DFT results

GW (G0W0 from r2SCAN) run on Be2GeSiP4 in I-4, start: r²SCAN finished: calculated band gap = 1.82 eV
hybrid DFT (HSE06) run on rhombohedral TlBiS2 (thallium bismuth sulfide) in R-3m finished: calculated band gap = 0.84 eV [lab value: band gap = 0.4 eV]